DFT results

r2SCAN+rVV10 predicts that orthorhombic KTl₂Sn₂Br₇ in Imm2 has a conduction-band effective mass of 0.77 m_0. r²SCAN predicts that Ce3NiPt2InSn2 in Amm2 has a magnitude of the spin contribution to the cerium magnetic moment in the presence of SOC of 0.88 Bohr magnetons. r2SCAN+U predicts that tetragonal Rb₄AgPu₃O₁₂ in I4/m has a minimum plutonium–oxygen bond distance d_min of 1.85 Å, a minimum silver–oxygen bond distance d_min of 2.43 Å and a minimum rubidium–oxygen bond distance d_min of 3.05 Å. r²SCAN gives monoclinic CoV₂S₄ in C2/m a Pugh ratio (K/G) of 1.44, a vl of 6.04 km/s, a transverse speed of sound of 3.63 km/s, an average speed of sound of 4.01 km/s, a Debye temperature of 472 K and a lower limit of lattice thermal conductivity of 1.2 W m-1 K-1. r2SCAN+rVV10 predicts that Cs6AgBr5 in C2/m has an average volume per atom of 47.8 Å³/atom. r2SCAN+U+rVV10 predicts that trigonal Cs₃Cu₂MnCl₉ in P3̄m1 has a mean atoms-in-molecules (AIM) basin volume for Cs of 32.1 Å^3, a mean atoms-in-molecules (AIM) basin volume for Cu of 11.1 Å^3, a mean atoms-in-molecules (AIM) basin volume for Mn of 10.5 Å^3 and a mean atoms-in-molecules (AIM) basin volume for Cl of 26.2 Å^3. HSE predicts that Ba4AgAuI2 in P2/m has a calculated band-gap energy (incl. SOC) of 0.00 eV. r²SCAN predicts that orthorhombic LaMg₄Pt in Pmma has a DOS at EF of 0.69 per eV per atom. r²SCAN predicts that tetragonal SrMgGa in P4/nmm has an interband contribution to ε2 at 0.5 eV of 31, an interband contribution to ε2 at 0.75 eV of 21, an interband contribution to ε2 at 1 eV of 14, an interband contribution to ε2 at 1.25 eV of 11, an interband contribution to ε2 at 1.5 eV of 16 and an interband contribution to ε2 at 2 eV of 24. r2SCAN+U+rVV10 predicts that trigonal Mn₃I₇Br in P3m1 has an orbital-resolved DOS at EF for Mn 3d (eV⁻¹ per Mn atom) of 0.28, an orbital-resolved DOS at EF for I 5p (eV⁻¹ per I atom) of 1.06 and an orbital-resolved DOS at EF for Br 4p (eV⁻¹ per Br atom) of 0.17. r²SCAN gives orthorhombic Mg₂Au₅Zn in Pbam a Bader partial charge averaged over Mg sites of 1.64 e, a Bader partial charge averaged over Au sites of -0.77 e and a Bader partial charge averaged over Zn sites of 0.56 e. r²SCAN predicts that tetragonal Co₂HfGa in P4/mmm has a 4p orbital population per Ga atom (occupied states) of 2.5 and a centre of gravity of the occupied Ga 4p states with respect to the Fermi energy of -3.59 eV. r²SCAN gives rhombohedral Zr₂B in R3̄m a bulk modulus of 125 GPa. r²SCAN gives orthorhombic PdAuAl in Cmcm a palladium electric field gradient (Vzz) of -2.06 ×10²¹ V/m², an EFG asymmetry (Pd) of 0.14, an absolute value of eQV_zz/h at the palladium nucleus of 32.9 MHz, a highest Pd NQR frequency of 9.84 MHz, an aluminum electric field gradient (Vzz) of 0.51 ×10²¹ V/m² and an EFG asymmetry (Al) of 0.24. r²SCAN predicts that Ca6In2NF in Fm-3m has an interband contribution to ε2 at 3 eV of 13 and an interband contribution to ε2 at 5 eV of 5.3. r²SCAN predicts that rhombohedral Pu₂Ir₃Si in R3̄m has a formation energy of -0.89 eV atom⁻¹. r²SCAN predicts that tetragonal Sr₂Pt₄InSn₃ in P4̄m2 has an ε1 at 633 nm of -5.2 and an imaginary part of the relative permittivity at 633 nm of 14. r²SCAN predicts that ZnGa14Sn in P4/mmm has a DOS at EF of 0.36 per eV per atom. HSE predicts that monoclinic AgVO₃ in P2₁/m has a calculated minimum direct band gap of 3.24 eV and a calculated band-gap energy (incl. SOC) of 2.87 eV. r²SCAN gives Ti2CoZn2 in I4/mmm (remark: metallic, and in good metals electrons carry most of the heat) a Pugh ratio (K/G) of 1.91, a vl of 5.53 km/s, a transverse speed of sound of 3.07 km/s, an average speed of sound of 3.42 km/s, a Debye temperature of 419 K and a lower limit of lattice thermal conductivity of 1.1 W m-1 K-1. r2SCAN+rVV10 predicts that orthorhombic Na₄Ra₃Sb₄ in Immm has a sodium electric field gradient (Vzz) of -0.30 ×10²¹ V/m², an EFG asymmetry (Na) of 0.80, an absolute value of eQV_zz/h at the sodium nucleus of 0.745 MHz and a highest Na NQR frequency of 0.411 MHz. r2SCAN+rVV10 predicts that Ba3Au2Bi4 in C2/m has an interband contribution to ε2 at 3 eV of 11 and an interband contribution to ε2 at 5 eV of 6.4. r²SCAN gives La3Mg4Si4 in Immm an elastic stiffness C11 of 105 GPa, an elastic stiffness C12 of 25.6 GPa, an elastic stiffness C13 of 38.3 GPa, an elastic stiffness C22 of 141 GPa, an elastic stiffness C23 of 41.0 GPa and an elastic stiffness C33 of 126 GPa. r2SCAN+rVV10 predicts that monoclinic TaOBrCl₂ in C2/m has an energy separation between the two highest valence bands of 0.00 eV. r2SCAN+rVV10 gives C24H14O4 in P-1 an electron mass 6° off the [110] direction of 1.9 m_0, an electron mass 2° off the [11̄0] direction of 8.5 m_0 and an effective electron mass at 2° to the ab-plane normal of 12 m_0. r²SCAN gives Fe5Pt in Cmmm a density of states at the Fermi energy including spin-orbit interaction of 0.51 per eV per atom and a spin-orbit-corrected cohesive energy E_coh of 4.83 eV atom⁻¹. r2SCAN+U predicts that trigonal SrPuIrO₆ in P3̄1c has a 6d orbital population per Pu atom (occupied states) of 1.4, a centre of gravity of the occupied Pu 6d states with respect to the top of the valence band of -4.37 eV, a 5f orbital population per Pu atom (occupied states) of 4.7, a centre of gravity of the occupied Pu 5f states with respect to the top of the valence band of -2.14 eV, a 5d orbital population per Ir atom (occupied states) of 6.3 and a centre of gravity of the occupied Ir 5d states with respect to the top of the valence band of -4.56 eV. r²SCAN gives tetragonal GdCu₂Sn₂ in P4/nmm a ρλ along the worst axis of 29.0 ×10⁻¹⁶ Ω m². r2SCAN shifted to the HSE06 gap predicts that AgAuS4 in P2/c has a refractive index in the long-wavelength limit of 3.33, an ε∞ of 11.1, a refractive index n (λ = 589 nm) of 3.67, a long-wavelength Δn of 0.917, a Δn at 589 nm of 1.422 and a direct absorption onset at α = 1 μm⁻¹ of 1.57 eV. r2SCAN+rVV10 gives orthorhombic Ca₂LaSe₃ in Immm a spectral width of the hyperbolic regime of 0.00 eV and an average interband contribution to Im(ε) in the 800–2500 nm range of 1.1. r²SCAN predicts that Ba3Cu2Ge4 in C2/m has a spectral position of the reflectivity minimum of 500 nm and a dip reflectance of 35 %. r²SCAN predicts that tetragonal PdIn₄ in I4/mmm has an average interband contribution to Im(ε) in the 800–2500 nm range of 38.